DFT results

formula & case & theory & remark & isotropic ¹¹⁵In HFCC [MHz] & ¹¹⁵In hyperfine interaction along the principal axis of weakest coupling [MHz] & ¹¹⁵In A-tensor principal value (middle by absolute value) [MHz] & strongest principal hyperfine coupling to the indium-115 nucleus [MHz] \\
\hline
low-density a-InGaZnO4 (ρ = 5.53 g/cm³) & In atom (neighbours O at 2.03, 2.14, 2.18 and 2.25 Å; nearest metal Zn at 2.96 Å; 1.88 Å from the defect) with the most spin in its sphere at an O vacancy (charge +1; the missing O was bonded to 2 In and 2 Zn; nearest metals In at 1.9 Å, In at 2.2 Å, Zn at 2.4 Å, Zn at 3.1 Å and Zn at 3.6 Å) & DFT-r2SCAN & not checked against measurements; a learned potential made the glass; this method's Ga and In couplings were 30 to 70% too small in two measured radicals; the isotropic part lacks core polarization; this form is never the stable one in HSE06 & 2601 & 2528 & 2531 & 2744 \\